With PBEsol ΔSCF on r²SCAN+rVV10 geometries, we obtain for a surface Si atom (bonded to Cl and 2 Si, and to C of the adsorbate; 1.8 Å below the adsorbate-free surface's top heavy atom) beside reacted butanal (inserted into a surface Si-Si bond) on Si(100)-(2×1) with two Cl atoms per dimer, one at each end (coverage 0.85 per nm²) (remark: other products may be lower) a core-level Si 2p3/2 binding energy (from the vacuum level of the adsorbate-free surface, calibrated to one measured line) of 105.73 eV and a core-level Si 2p3/2 binding-energy shift (relative to the substrate's own line) of 0.72 eV.
With HSE06 ΔSCF on r²SCAN+rVV10 geometries, we obtain for a surface Si atom (bonded to 4 O, and to N of the adsorbate; 1.4 Å below the adsorbate-free surface's top heavy atom) beside intact adsorbed Hf(NEtMe)4 on dried amorphous SiO2, with strained, exposed Si and 1.4 free OH per nm² (coverage 0.69 per nm²) (remark: its lab check passed, but had no case like this; one small patch, and a learned potential made the glass; the surface is metastable, as it has a lower form; at best metastable, as a reacted form is lower) a core-level Si 2p3/2 binding energy (from the vacuum level of the adsorbate-free surface, calibrated to one measured line) of 108.99 eV and a core-level Si 2p3/2 binding-energy shift (relative to the substrate's own line) of 0.14 eV.
Calculations on a surface Si atom (bonded to 4 Ni and Si, and to Si of the adsorbate; 0.2 Å above the adsorbate-free surface's top heavy atom; one of 2 alike) beside reacted SiCl2 (split into ClSi (on Ni and Si) and Cl (on Si)) on pristine (010) facet of Pnma NiSi (smallest lattice constant b) (coverage 0.89 per nm²) with RPBE ΔSCF on r²SCAN+rVV10 geometries (remark: its lab check passed, but had no case like this; the thin slab distorts; the surface is metastable, as it has a lower form; other products may be lower) yield a core-level Si 2p3/2 binding energy (from the Fermi level, calibrated to one measured line) of 99.09 eV and a core-level Si 2p3/2 binding-energy shift (relative to the substrate's own line) of -0.59 eV.